Within PBEsol, a neutral Ge vacancy (V(Ge)) (site 1 of 4) in GeSiC [#1] (48-atom supercell) is found to have a N(E) within ~0.4 eV of EF of 0.163 states/eV per atom. a (10-11)-oriented Ca4Pt3 surface [#166] (slab thickness = 4.1 Å) was studied in r2SCAN+SOC, where its N(E) within ~0.2 eV of EF equals 0.240 states/eV per atom. Within vdW-DF-cx, a (11-20)-oriented SrIr2CuGa4 surface [#166] (slab thickness = 10.6 Å) is found to have a workfunction of 3.89 eV. Within MS-B86bl, LaScHfPt2 [#22] is found to have a N(E) within ~0.4 eV of EF of 0.844 states/eV per atom. a (110)-oriented TaV4Mo5 surface [#123] (slab thickness = 8.7 Å) was studied in LDA (remark: doubtful), where its N(E) within ~0.2 eV of EF equals 0.880 states/eV per atom. Within MACE-MPA-0 (machine-learned potential), RbKH2I4 [#97] is found to have a ΔHf of -0.89 eV/atom. Substitutional Ni on the Au site (Ni(Au)) (14-fold site) in Ca4Au3Sb [#139] (site fraction 1/12) was studied in PBEsol, where its ΔE_sub equals 1.97 eV. Within HSE06, the (001) surface of Ti5Ru6As [Immm] (6.4 Å film) is found to have a N(E) within ~0.2 eV of EF of 0.525 states/eV per atom. scandium(III) selenide [#166] was studied in LDA, where its reciprocal of the direction-averaged inverse hole effective mass equals 0.690 mₑ. Cs2PdAuO4 [#38] was studied in r²SCAN, where its N(E) within ~0.4 eV of EF equals 0.548 states/eV per atom. Within r²SCAN, Hf2Zr2N3 [#12] is found to have a ΔHf of -1.69 eV/atom. Within AM05, Cs2GeBrCl4I [#107] (remark: doubtful: it includes the strain energy of another functional's geometry) is found to have a mixing enthalpy with respect to I4mm Cs2GeCl5I and I4mm Cs2GeBr5I of 0.785 meV/atom. La2LuScO6 [P-6m2] was studied in r2SCAN+D3(BJ)-ATM, where its conduction-band effective mass equals 1.01 mₑ. Substitutional As on the Te site (As(Te)) (next to 1 Cd and 3 Zn) in Cd3Zn4S3Te4 [#160] (site fraction 1/12) was studied in PBEsol (remark: doubtful: it relaxed to a cell whose proportions differ from the given one's by over 8%), where its M_tot per cell equals 0.222 Bohr magnetons and its maximum site-projected spin moment equals 0.049 Bohr magnetons. Within HSE06, substitutional Zn on the Cu site (Zn(Cu)) in TiCuAl [#107] (site fraction 1/9) is found to have a ΔE_sub of 0.07 eV. Nb4Mn6SiGe [#164] was studied in PBEsol, where its magnetization M equals 0.45 Bohr magnetons per atom. Within PBEsol, substitutional Sb on the Si site (Sb(Si)) in Sr3SiO [#74] (site fraction 1/8) (remark: doubtful) is found to have a M_tot per cell of 0.239 Bohr magnetons and a maximum site-projected spin moment of 0.005 Bohr magnetons. a (11-20)-oriented iridium trioxide surface [#167] (slab thickness = 7.2 Å) was studied in HSE06, where its workfunction equals 7.08 eV. A neutral Ga vacancy (Vac(Ga)) in MgV2Ga4 [#139] (28-atom supercell) was studied in optB88-vdW, where its N(E) within ~0.4 eV of EF equals 0.641 states/eV per atom. Within r²SCAN, a (100)-oriented TaIr surface [#51] (slab thickness = 13.7 Å) is found to have a workfunction of 4.41 eV. Within r²SCAN, a (110)-oriented Ti2ZnAl surface [#123] (slab thickness = 5.9 Å) is found to have a workfunction of 3.89 eV. In6NSbP2As2 [#8] was studied in PET-MAD-S 1.6 (machine-learned potential), where its vL (polycrystal) equals 4.194 km s⁻¹, its polycrystalline shear wave velocity equals 2.201 km s⁻¹ and its elastic Debye temperature θD equals 247.6 K. Substitutional P on the C site (P(C)) in TaMo4CN4 [#156] (site fraction 1/4) was studied in r2SCAN+rVV10, where its ΔE_sub equals 1.08 eV. YSc3Si6Ge6 [#8] was studied in PET-OMat-S (machine-learned potential), where its bulk modulus B equals 80 GPa. Within PBEsol, the (001) surface of GeO2 [C2/m] (10.5 Å film) is found to have a surface energy of 0.61 J m⁻². Substitutional Ti on the Sb site (Ti(Sb)) in a sheet of Cu2Sb2S5 (site fraction 1/8) was studied in LDA (remark: doubtful: the cells may differ in a second way, such as a distortion that only some of them made, so their differences needn't come from the stated change), where its N(E) within ~0.4 eV of EF equals 0.514 states/eV per atom. A neutral Al self-interstitial (Al(i)) in TiAgAl3 [#160] (pure-element reservoirs, 35-atom supercell) was studied in r²SCAN, where its formation energy equals 2.58 eV. Within HSE12s, Sn2GeSi [#11] is found to have a calculated electronic band gap of 0.55 eV. CsRbI2Cl12 [#166] was studied in AM05, where its ΔHf equals -0.75 eV/atom. Ca substituting for Sr in Sr2IrAuC [P4/mmm] (1 in 12) was studied in r2SCAN+SOC (remark: doubtful: it includes the strain energy of another functional's geometry), where its ΔE_sub equals -0.05 eV. The (110) surface of VRuIrGa [F-43m] (8.5 Å film) was studied in r²SCAN, where its N(E) within ~0.2 eV of EF equals 0.511 states/eV per atom, its spin polarization near the Fermi level equals 14.29 % and its maximum site-projected spin moment equals 0.833 Bohr magnetons. PtHg4Cu3 [#47] was studied in SevenNet-0 (machine-learned potential), where its ΔHf equals 0.15 eV/atom.